Computed values

At the r2SCAN ΔSCF on r2SCAN+rVV10 geometries level, a surface Cu atom (bonded to 9 Cu, and to N of the adsorbate; 0.3 Å above the adsorbate-free surface's top heavy atom; one of 2 alike) beside intact adsorbed Hf(NEtMe)4 on bare (111)-oriented copper surface (adsorbed at an areal density of 0.67/nm²) (remark: its lab check passed, but had no case like this) shows a Cu 2p3/2 BE (vs. EF, one-point calibration to experiment) of 932.57 eV, a Cu 2p3/2 core-level shift with respect to the substrate line of -0.24 eV, an initial-state part of BE(Cu 2p3/2) − BE(substrate Cu 2p3/2) of -0.20 eV and a final-state contribution to the Cu 2p3/2 core-level shift relative to the substrate peak of -0.04 eV.